We ran DFT (LDA) on antiperovskite Mn3AgN (Pm-3m) and found that its magnetic moment is 1.91 Bohr magnetons per atom. When Pt2GeSi (Pmma) is calculated with PET-MAD-S 1.6 (machine-learned potential), the shear modulus (VRH average) is 40.45 GPa, the E_VRH is 111.7 GPa, the Hill-averaged Poisson ratio is 0.380, the longitudinal wave speed cL in a polycrystal is 3.983 km/s, the aggregate shear-wave velocity VS is 1.751 km/s and the Debye temperature from elastic constants is 236.3 K. When the (100) face of cementite (iron carbide) (Pnma) (slab thickness = 5.0 Å) is calculated with DFT-PBE, the N(E) within ~0.2 eV of EF is 0.861 states/eV per atom, the spin polarisation in the vicinity of the Fermi level is -52.23 % and the largest local spin magnetic moment μ_spin is 2.500 Bohr magnetons. When the ZrTiSi4 (110) surface (F222) (slab thickness = 6.4 Å) is calculated with optB88-vdW, the electron work function is 4.18 eV. When the WMo2Si6 (001) surface (C222) (slab thickness = 6.6 Å) is calculated with optB86b-vdW (remark: doubtful: it includes the strain energy of another functional's geometry), the surface energy σ is 2.32 J/m^2. When the AgCuAs2Te2 (100) surface (Pmn21) (slab thickness = 4.4 Å) is calculated with DFT-PBE, the electron affinity χ is 4.72 eV. We ran PBE+D3(BJ) on Hf3ZrTe3S2Se3 (Cm) and found that its ΔHf is -1.22 eV atom⁻¹. When the (11-20) surface of Ga5PAs2Sb2 (R3m) (4.1 Å film) is calculated with HSE03, the calculated band gap Eg is 1.83 eV. We ran optB88-vdW on Ge4SnSiN8 (Pm) (remark: doubtful: it includes the strain energy of another functional's geometry) and found that its E_mix (ref. Ge2SiN4 and Ge2SnN4, both Pm) is 32.31 meV per atom. We ran HSE06@PBE on the Ga5P2As3 (100) surface (Imm2) (slab thickness = 3.9 Å) and found that its IP is 5.81 eV. When a Cd dopant on an In site in InAlN2 (Pmc21) ((001) biaxial strain ε∥ = +0.8% (ordered-cell indexing), 1 of 8 sublattice sites) is calculated with revPBE+D3(BJ) (remark: doubtful: it includes the strain energy of another functional's geometry), the substitutional energy is 2.22 eV. When the KLaHf2O6 (100) surface (Imm2) (slab thickness = 8.8 Å) is calculated with DFT-r2SCAN (remark: doubtful: the cells may differ in a second way, such as a distortion that only some of them made, so their differences needn't come from the stated change), the calculated band gap Eg is 4.15 eV. We ran DFT-PBE on TaSn2GeO8 (I-42m) and found that its volume per atom is 11.1 Å3/atom. When an atomically thin sheet of chromium silicon telluride (R-3) (2-layer-thick film) is calculated with r²SCAN+D3(BJ), the ⟨dNN⟩ is 2.520 angstrom, the thickness t measured between outermost atomic centres is 10.44 angstrom and the mean spacing of neighbouring layers is 6.971 angstrom. We ran DFT-PBEsol on an Al dopant on a Sn site in IrSn2 (Fm-3m) (substitution level 1/16) and found that its cell parameter a is 6.318 angstrom, its average of the 4 shortest interatomic distances from the doping site is 2.687 angstrom and its per-atom volume change ΔV/V0 is -1.395 %. When a (110) film of BN (about 8 Å thick, with In for the outermost B) is calculated with DFT (LDA), the electron work function is 4.23 eV.